Computed values

the reaction MoF5* → MoF4* + F* on Si-terminated Mo3Si(110) precovered with 7.4 Cl per nm², 1.35 nm² cell by r2SCAN+rVV10//rev-vdW-DF2 (remark: the same calculation in rev-vdW-DF2 missed its lab check on clean surfaces' barriers; the layer rearranges into a higher form than its reference, and a lower one may exist; it may split as it lands; the saddle has no imaginary mode on a rigid slab) => activation energy (Ea) relative to the adsorbed reactant state 0.65 eV
α-Al2O3 in R-3c, Mg on Al's site next to N on O's site, charge -1, spin 1/2, about C1 symmetry, nucleus: Al with 1 N at 1.88 Å and 5 O at 1.88 to 1.97 Å, 1.88 Å from the atom with the most spin by HSE06 (remark: the isotropic part lacks core polarization) => aluminum-27 A-tensor principal value closest to zero -23.4 MHz, principal ²⁷Al hyperfine coupling of second-largest magnitude -27.6 MHz, largest-magnitude principal component of A(²⁷Al) -28.0 MHz
HfSSe/GaSe van der Waals bilayer in AbbA CaB stacking, upper HfSSe layer with S facing GaSe, Se facing vacuum and Hf in between, stacking written from the bottom layer up, anion sites capitalized, lattice mismatch fully accommodated by strain by HSE06 on r2SCAN+rVV10 geometries (remark: not checked against measurements) => highest valence-band energy minus the top-side vacuum energy, at 0.17 of the way from the Γ point to the K point -6.303 eV, fraction of the VBM probability density in layer 1 from the bottom 89 %, fraction of the VBM probability density in layer 2 from the bottom 11 %, conduction band minimum at M relative to the top vacuum level -4.830 eV, layer 1 contribution to the CBM (layers counted from the bottom) 0.00 %, layer 2 contribution to the CBM (layers counted from the bottom) 100 %
amorphous Ga-Zn-O with Ga:Zn = 1:2, Zn atom (neighbours O at 1.85, 1.90 and 1.95 Å; nearest metal Zn at 2.87 Å; 2.6 Å from the defect) at an O vacancy (charge +2; the missing O was bonded to 2 Ga and 2 Zn; nearest metals Zn at 2.1 Å, Ga at 2.2 Å, Ga at 2.5 Å, Zn at 2.6 Å and Zn at 3.1 Å) by LAK ΔSCF on r2SCAN geometries (remark: not checked against measurements; a learned potential made the glass; includes a lasting rearrangement of the glass; without the cell's charged background, about 0.2 eV higher per unit of positive charge) => zinc 2p core-level binding energy minus its mean value in the film without defects 0.65 eV
wurtzite AlN in P6₃mc, #186, yttrium incorporated on the aluminum sublattice adjacent to a native nitrogen interstitial, ground-state configuration in each charge state by DD-r2SCAN (remark: not checked against measurements) => algebraically smallest eigenvalue of Pij, the elastic dipole tensor, in the 0 charge state (positive if the crystal expands) 17.9 eV, second-largest principal component of the elastic dipole tensor for charge state 0 (positive if the defect expands the lattice) 35.9 eV, largest eigenvalue of the defect force-dipole tensor at charge 0 (positive when the defect expands the lattice) 38.1 eV
gaseous Ru(iPrCp), name: (isopropylcyclopentadienyl)ruthenium by G0W0@ωB97X-D3(BJ)//ωB97X-D3(BJ) (remark: not checked against measurements) => BE of occupied level 13 (levels counted from the highest, degeneracies grouped) 12.8 eV, BE of occupied level 14 (levels counted from the highest, degeneracies grouped) 13.1 eV, BE of occupied level 15 (levels counted from the highest, degeneracies grouped) 13.6 eV, BE of occupied level 16 (levels counted from the highest, degeneracies grouped) 13.8 eV, BE of occupied level 17 (levels counted from the highest, degeneracies grouped) 14.3 eV, BE of occupied level 18 (levels counted from the highest, degeneracies grouped) 14.6 eV
amorphous In-Zn-O with In:Zn = 1:3, O atom (bonded to 1 In and 3 Zn; 3.30 Å from the defect) at an O vacancy (charge +2; the missing O was bonded to 1 In and 3 Zn; nearest metals Zn at 2.4 Å, In at 2.4 Å, Zn at 2.5 Å, Zn at 2.7 Å and Zn at 2.9 Å) by r2SCAN (remark: such values missed their lab check; a learned potential made the glass) => nuclear quadrupole coupling constant C_Q of ¹⁷O -0.74 MHz, EFG asymmetry parameter η 0.62
polar orthorhombic (Pca21) HfO2 with Gd on 6.25% of the cation sites and compensating vacancies on 1.56% of the O sites, (001) film at -1% biaxial strain, one quasi-random Hf30Gd2O63 cell, uniform polarization reversal with oxygen crossing the cation planes, through Pbcm by LDA (remark: the same calculation in r2SCAN+rVV10 missed its lab check; real films switch at far lower fields) => intrinsic coercive field from the maximum slope of the switching path, forward 20.2 MV/cm, Ec,int from the path's maximum slope, backward direction 19.9 MV/cm
H-terminated 3C-SiC(001)-(2×1), reaction Cl(g) + H* → HCl(g) (abstraction by a radical) at a surface Si atom, lateral cell area of 1.52 nm² by r2SCAN+rVV10 (remark: the path is probably at a poor site) => ZPE(separated products) − ZPE(separated reactants) -0.05 eV
Si_Ga defect near the interface of Si₃N₄ with the polar faces of GaN, interface 1 (Si₃N₄ on Ga-polar GaN(0001)), 3.3 Å into the GaN by r2SCAN (remark: one site in one model; one charge is only metastable; the same calculation in HSE06 missed its lab check) => Fermi level position above the GaN VBM where the stable charge state changes between +1 and 0 2.76 eV, Fermi level position above the GaN VBM where the stable charge state changes between 0 and -1 2.88 eV
H interstitial in 3:1:2 (In:Al:Zn) amorphous In-Al-Zn oxide, -1 charge state, Zn–OH–In hydroxyl, d(Zn–O) = 1.92 Å, d(In–O) = 2.21 Å, d(H···O) = 1.88 Å to the next O by r2SCAN (remark: a learned potential made the glass; this method's wavenumbers just missed their lab check) => harmonic O–H stretch wavenumber 3422 cm⁻¹, O–H bond length 0.981 angstrom, Bader charge on H 0.61 e
a single Co adatom on Ni(111) under 1.5% of biaxial tension by transition-state theory on RPBE (remark: not checked against measurements; only a scale, as the barrier is under 3 kT) => site-to-site jump frequency per path along the easiest direction at 250 °C 2.5e+11 s⁻¹, site-to-site jump frequency per path along the easiest direction at 400 °C 4.2e+11 s⁻¹
wurtzite GaN, magnesium incorporated on the gallium sublattice adjacent to manganese incorporated on the gallium sublattice, charge -1, spin 2, about Cs symmetry, nucleus: Ga with 4 N at 1.92 to 1.96 Å, 3.18 Å from the atom with the most spin, mean of 2 alike by HSE06 => CQ(⁶⁹Ga) -6.89 MHz, EFG asymmetry parameter η 0.83, spin density integrated over the atom's Voronoi cell 0.013 electrons, l = 0 projected spin population in the atom's PAW sphere 0.005 electrons, integrated p spin density inside the atomic PAW sphere 0.010 electrons
gas-phase protolysis Ru(MeCp)2 + HI → Ru(MeCp)I + MeCpH, MeCpH: 1-methylcyclopentadiene by transition-state theory with Eckart tunneling on r2SCAN-D4//ωB97X-D3(BJ) (remark: the same calculation in ωB97M-V missed its lab check on rates) => log10 k_HPL at 100 °C (k in cm³/molecule/s) -28.4, log10 k_HPL at 200 °C (k in cm³/molecule/s) -23.8, log10 k_HPL at 300 °C (k in cm³/molecule/s) -21.5, log10 k_HPL at 400 °C (k in cm³/molecule/s) -20.3
monoclinic ZrO₂ in P2₁/c, #14, calcium incorporated on the zirconium sublattice adjacent to an oxygen-site vacancy, O site (3 × Zr, 2.05–2.16 Å), q = 0 by r2SCAN => net Bader charge of one zirconium atom located 5.2 Å from the centre of the defect 2.65 e
reaction of Sn(CH₃O)Cl₃ with CH₃OH to form Sn(CH₃O)₂Cl₂ and HCl in the gas phase by transition-state theory with Eckart tunneling on PW6B95-D3(BJ)//ωB97X-D3(BJ) (remark: the same calculation in ωB97M-V missed its lab check on rates) => log10 k_HPL at 100 °C (k in cm³/molecule/s) -21.4, log10 k_HPL at 200 °C (k in cm³/molecule/s) -20.0, log10 k_HPL at 300 °C (k in cm³/molecule/s) -19.1, log10 k_HPL at 400 °C (k in cm³/molecule/s) -18.4
bare molybdenum (110) substrate, band of the up-and-down vibration of H bonded to three Mo (mixed with the in-plane vibration of H bonded to three Mo; one mode per cell) at the reacting site after the step OH* → O* + H* (earlier: OH is adsorbed alone), A_cell = 1.1 nm² by rev-vdW-DF2 (remark: not checked against measurements; the product may have lower forms) => infrared intensity per cell for polarization perpendicular to the surface 0.8 km/mol
TS1 of SiH₂(GeH₃)-OH + H2O (Si–O scission, H₃PO₄-assisted, aqueous, SiGe cluster model), 3 further explicit waters, etchant at 1 mol/L, associative path; at this point: Si-O forms and H transfer by B3LYP-D4/C-PCM => Si–O distance to the leaving group 1.743 angstrom, unsigned wavenumber of the imaginary mode 441 cm⁻¹, forming Si–O bond distance 2.604 angstrom, ∠(incoming group···central atom–leaving group) 173 °
reaction Ni(iPr-amd)2* → Ni(CH3CH(CH3)NC(CH2)NCH(CH3)CH3)(iPr-amd)* + H* on Ni/Si-terminated NiSi(111) precovered with 1.3 N(CH3)2 per nm², 1.54 nm² cell, iPr-amd: N,N'-diisopropylacetamidinate by RPBE//rev-vdW-DF2 => ETS relative to the gas-phase reactant 2.65 eV, transition-state destabilisation relative to the clean surface, both energies referenced to the gas (positive = less stable) 1.36 eV
As_Si–H complex near the interface of HfO₂/SiO₂ on Si₀.₇₅Ge₀.₂₅(001) strained to Si, 3.1 Å into Si₀.₇₅Ge₀.₂₅ from interface 1 (top (001) face of Si₀.₇₅Ge₀.₂₅, in contact with SiO₂) by HSE06 (remark: one site in one model; the passivant doesn't stay bonded at the defect; not checked against measurements) => E_pass (vs. H₂ molecules, EF at Si₀.₇₅Ge₀.₂₅ midgap, exothermic if negative) 0.79 eV
adsorbed (CH3)3In on a bare GaSb(110) surface, coverage 0.63 per nm², reacted: split into InC2H6 (on Sb) and CH3 (on Ga), 1 In-C bond opened by rev-vdW-DF2//r2SCAN+rVV10 (remark: the same calculation in r2SCAN+rVV10 missed its lab check) => reactive adsorption energy E_ads vs. gas-phase adsorbate (more negative = stronger binding) -1.38 eV
rutile GeO₂ in P4₂/mnm, #136, vanadium incorporated on the germanium sublattice, charge 0, spin 1/2, about D2h symmetry, nucleus: V with 6 O at 1.91 to 1.92 Å, part of the defect and with the most spin by HSE06 => spin density integrated over the atom's Voronoi cell 0.985 electrons, l = 0 projected spin population in the atom's PAW sphere 0.007 electrons, integrated p spin density inside the atomic PAW sphere 0.010 electrons, d contribution to the site's PAW-sphere spin magnetisation 0.977 electrons
aqueous-phase [Ru(HO₂)₃(H₂O)₃]+, distorted octahedral, singlet, ligand bound by 3 O, protonated at O ×3; ligand, in any protonation state: peroxide by ωB97M-V/SMD//B3LYP-D4 with no outer waters (remark: a structure keeps a stray imaginary mode) => highest occupied MO energy -10.237 eV, E_LUMO (possibly a diffuse state) -1.483 eV, ΔE_solv (continuum model) -340.0 kJ/mol, dipole moment relative to the centre of mass 9.63 D
Si vacancy with added 3 H near the interface of nitrided SiO2 on 4H-SiC(11-20), 2.2 Å deep in the 4H-SiC, measured from interface 1 by r2SCAN (remark: one site in one model; one charge is only metastable; the same calculation in HSE06 missed its lab check) => Et − Ev (+1/0), 4H-SiC -0.05 eV